PBEsol+D3 predicts that MgS$_2$ [Pa$\bar{3}$] (remark: doubtful: it includes the strain energy of another functional's geometry) has an enthalpy of formation of -1.15 eV per atom.
rVV10 gives Te$_4$As$_3$PS$_2$ [Cm] an enthalpy of formation of -0.04 eV per atom.
LDA gives ScSbO$_4$ [P2$_1$/c] (remark: doubtful: it includes the strain energy of another functional's geometry) an enthalpy of formation of -2.73 eV per atom.
SevenNet-l3i5 (machine-learned potential) gives Ca2Pd2Au3 [C2/m] an enthalpy of formation of -0.66 eV per atom.